We ran WC on ordered W0.2Mo0.8Rh (space group P4/mmm, no. 123) and found that its density of states within about 0.4 eV of the Fermi energy is 0.645 states/eV per atom.
We ran PBEsol on SmMnSi (100) (space group P4/nmm, no. 129) (7.8-Å-thick slab) and found that its magnetic moment is 2.7 Bohr magnetons per atom.